DFT results

PBEsol on r²SCAN geometries gives vacancy-mediated migration of Os in W2C [P-31m] (on W's site, paired with a vacancy of W) (remark: not checked against measurements; activation energies built on it missed their lab check) a migration barrier Em (∥ [001]) of 2.91 eV, an upper bound on the migration barrier for three-dimensional diffusion of 3.24 eV and an E_saddle,max (solute hops) − E_min (solute–vacancy pair) of 2.57 eV.
RPBE on r²SCAN geometries gives V_Hf migration in HfC [Fm-3m] (self-diffusion) (remark: not checked against measurements; a lower path may be missing; activation energies built on it missed their lab check) a migration barrier in all three dimensions of 4.68 eV.
RPBE on r²SCAN geometries gives vacancy-mediated migration of Ni in ScAl [Pm-3m] (on Al's site, paired with a vacancy of Al) (remark: not checked against measurements; the whole cell distorts, so it may depend on the cell's size; activation energies built on it missed their lab check) a migration barrier in all three dimensions of 2.10 eV and an E_saddle,max (solute hops) − E_min (solute–vacancy pair) of 2.10 eV.
PBEsol on r²SCAN geometries predicts that interstitial Rh diffusion in Mo3Si [Pm-3n] (remark: not checked against measurements) has a migration barrier in all three dimensions of 0.95 eV and a highest saddle-point energy along the Rh diffusion path relative to bulk Rh of 6.93 eV.
PBEsol on r²SCAN geometries predicts that vacancy-mediated migration of Rh in CoSi2 [Fm-3m] (starting from Rh on Si's site and a vacancy of Si, whose lowest pair has Rh moved to Co's site) (remark: not checked against measurements; an upper bound; a lower path may be missing; activation energies built on it missed their lab check) has a migration barrier in all three dimensions of 2.06 eV and an E_saddle,max (solute hops) − E_min (solute–vacancy pair) of 1.58 eV.
r²SCAN gives interstitial vanadium diffusion in Nb4N3 [I4/mmm] (remark: not checked against measurements) a migration barrier in all three dimensions of 2.54 eV and a highest saddle-point energy along the V diffusion path relative to bulk V of 7.72 eV.
optB86b-vdW on r²SCAN geometries predicts that vacancy-mediated migration of Sc in Ti2AlC [P6_3/mmc] (on Al's site, paired with a vacancy of Al) (remark: not checked against measurements; a structure wasn't relaxed in its final electronic state; activation energies built on it missed their lab check) has a migration barrier within the (001) plane of 0.96 eV and an E_saddle,max (solute hops) − E_min (solute–vacancy pair) of 0.68 eV.
PBEsol on r²SCAN geometries gives vacancy-mediated migration of Na in TaN [P-6m2] (on Ta's site, paired with a vacancy of Ta) (remark: not checked against measurements; a structure wasn't relaxed in its final electronic state; activation energies built on it missed their lab check) a migration barrier within the (001) plane of 3.05 eV, an upper bound on the migration barrier for three-dimensional diffusion of 4.47 eV and an E_saddle,max (solute hops) − E_min (solute–vacancy pair) of 0.75 eV.